[MACE-MPA-0 (machine-learned potential)] stannite-type Cu₂HgSnTe₄, substitutional lead impurity at the tin site, on 1 of 4 sublattice sites: substitution energy = 0.42 eV
[BEEF-vdW] Co1 Ga1 Y1 in P31m, substitutional aluminum impurity at the gallium site, on 1 of 9 sublattice sites (remark: doubtful: the cells may differ in a second way, such as a distortion that only some of them made, so their differences needn't come from the stated change): density of states within about 0.4 eV of the Fermi level = 0.803 states/eV per atom
[DFT-LDA] Bi1 La2 O2 in I4/mmm, substitutional cerium impurity at the lanthanum site, 10% Ce substitution: net spin moment of the cell = 0.000 μB, largest spin moment on one atom = 0.001 μB
[PET-OMAD-S (machine-learned potential)] As3 Sb3 Sc10 in P-62m, neutral scandium-on-arsenic antisite defect, relative to the pure elements, supercell of 32 atoms: formation energy = 3.75 eV
[PBEsol+D3] Bi2 Sb2 Se3 Te3, freestanding sheet: ionization energy = 5.18 eV
[r2SCAN+SOC] Co1 Cu1 Pt1 Ti1 in Pmmm, substitutional zinc impurity at the platinum site, on 1 of 8 sublattice sites: density of states within about 0.4 eV of the Fermi level = 0.579 states/eV per atom
[PBEsol+DMFT] Al3 Ni2 Sc1 in P6₃/mmc, substitutional gold impurity at the nickel site, on 1 of 16 sublattice sites: largest lasting moment of a d shell in the paramagnet = 0.037 μB, largest instantaneous moment of a d shell = 0.951 μB
[DFT (PBEsol)] LaFe3Ge2 in P63/mmc, neutral N interstitial, 36-atom cell: density of states within about 0.4 eV of the Fermi level = 0.786 states/eV per atom, spin polarisation near the Fermi level = -20.22 %, largest spin moment on one atom = 2.509 μB
[HSE06+D3] S3 Se1 Si2 in Cm, substitutional oxygen impurity at the sulfur site (site 1 of 3), 4.17% O substitution: theoretical widest gap near the Fermi level = 3.826 eV, theoretical gap between filled and empty levels = 3.826 eV
[DFT-LDA] C6 Ge5 Si3 in Cm: density of states within about 0.4 eV of the Fermi level = 0.103 states/eV per atom
[rVV10] S1 Se3 Sn1 Ti1 in P3m1, neutral tin-site vacancy (next to 3 S and 3 Se), calculated in a cell of 36 atoms: density of states within about 0.4 eV of the Fermi level = 0.293 states/eV per atom
[r2SCAN meta-GGA] Fe6 Ge4 Mg1 in R-3m, (10-11) facet, slab thickness = 8.4 Å: density of states within about 0.2 eV of the Fermi level = 0.514 states/eV per atom, spin polarisation near the Fermi level = -9.66 %, largest spin moment on one atom = 2.951 μB
[DFT-LDA] Al1 Ga1 In1 P3 in Cc, (0 1 0) facet, slab thickness = 11.9 Å: electron affinity = 4.29 eV
[DSH] Ga2 Mg1 N4 Sn1 in Pm, neutral interstitial oxygen, calculated in a cell of 32 atoms: theoretical widest gap near the Fermi level = 2.691 eV, theoretical gap between filled and empty levels = 2.691 eV
[HSE06 hybrid DFT] Bi1 O4 Ta1 in Pnc2, neutral oxygen-site vacancy (3-fold site), calculated in a cell of 24 atoms: theoretical gap between filled and empty levels = 2.115 eV
[r2SCAN meta-GGA] Nb8 Sc1 in I4/mmm: volume = 18.6 Å³ per atom
[DFT (PBEsol)] Co3 Fe1 Ni3 in P6₃/m, (10-10) facet, slab thickness = 11.3 Å: surface energy = 3.09 J/m²
[HSE06 hybrid DFT] Ag1 Cu2 In2 Ni1 in P3m1, (11-20) facet, slab thickness = 6.6 Å: theoretical band gap = 0.00 eV
[BEEF-vdW] AuAgBiSe3 in P21/m, neutral Au-on-Bi antisite, 24-atom cell, from the pure elements (remark: doubtful: it includes the strain energy of another functional's geometry): formation energy = 1.25 eV
[DFT (PBEsol)] Ba1 Pt2 Zn2 in I4/mmm, (1 0 0) facet, slab thickness = 4.3 Å: surface energy = 0.99 J/m²
[DFT (PBEsol)] Al3 Fe1 Rh2 in P4/mmm, (1 0 1) facet, slab thickness = 8.3 Å: work function = 4.25 eV
[HSE06 hybrid DFT] Sc2NbPt9 in P4/mmm, Er substituting for Sc, 1 in 4 (remark: doubtful): density of states within about 0.4 eV of the Fermi level = 0.294 states/eV per atom
[DFT (PBEsol)] Al1 Fe3 in I4/mmm, (1 0 0) facet, slab thickness = 8.0 Å: mean distance to the nearest neighbour = 2.393 Å, distance between the film's outermost nuclei = 6.330 Å, shortest distance between two atoms = 2.327 Å
[r2SCAN+rVV10+SOC] ZrTiSn in P4/nmm, Ta substituting for Zr, 1 in 8: density of states within about 0.4 eV of the Fermi level = 0.858 states/eV per atom
[DFT-LDA] Ir1 Se1 Sn1 in P2₁/c, (1 0 0) facet, slab thickness = 11.8 Å: theoretical smallest direct gap = 0.383 eV
[r2SCAN meta-GGA] Cu1 Rh4 Sc3 in R-3m, neutral scandium-on-rhodium antisite defect (14-fold site), calculated in a cell of 32 atoms: density of states within about 0.4 eV of the Fermi level = 0.408 states/eV per atom
[DFT (PBEsol)] In3 Sn4 in I4/mmm, substitutional silicon impurity at the indium site (next to 8 In and 4 Sn), on 1 of 15 sublattice sites (remark: doubtful): substitution energy = 0.83 eV
[HISS] Y2InSn2 in P4/mbm, (100) surface, 15.4 Å film (remark: doubtful: it includes the strain energy of another functional's geometry): surface energy = 0.80 J/m²
[DFT (PBEsol)] Au1 Ga2 La1 in R-3m, substitutional silicon impurity at the gallium site, on 1 of 16 sublattice sites: substitution energy = -0.02 eV
[DFT (PBEsol)] Hg1 S4 Se1 Zn4 in Imm2: lowest optical phonon at the zone centre (negative if imaginary) = 28.83 cm⁻¹
[AM05] Mg1 O3 V1 in Cmcm, substitutional molybdenum impurity at the magnesium site, 16.7% Mo substitution: net spin moment of the cell = 8 μB, largest spin moment on one atom = 1.240 μB
[r2SCAN+D3(BJ)] S3 Se1 Ta1 W1 in Cm, freestanding sheet, 2 layers thick: cleavage energy = 0.50 J/m²